Within DFT (LDA), La2Co3Cu3 in Pmmm, No. 47 (ε_biax = +2.4% in the (001) plane) is found to have an elastic strain energy of 5.781 meV/atom.
Pd4Ni4Ge3Si5 in Pm, No. 6 was studied in MACE-MPA-0 (machine-learned potential), where its K0 equals 138 GPa.
In3N2Sb in I-4m2, No. 119 was studied in DFT (LDA), where its cell volume per atom equals 20 Å3/atom.
Cd2V2O7 in C2/m (-3.6% biaxial strain in the (001) plane, other dimensions held) was studied in DFT-r2SCAN (remark: doubtful), where its elastic strain energy equals 25.69 meV/atom.
Within GFN1-xTB (tight binding), SnSi5 in I-4m2, No. 119 (remark: without LO-TO splitting) is found to have a highest phonon wavenumber at q = 0 (without LO–TO splitting) of 454 cm-1.
lithium niobate-type ZnGeO3 (+2% biaxial (10-10) strain at constant perpendicular cell length) was studied in DFT-PBE, where its calculated direct gap Eg,dir equals 0.929 eV.
LiAlBr4 in P-4m2, No. 115 was studied in PBE0, where its calculated band gap Eg equals 2.3 eV.
Within DFT-PBEsol, MgZnSSe in P3m1, No. 156 (+1.6% uniaxial strain parallel to [0001]) is found to have a calculated band gap Eg of 1.8 eV.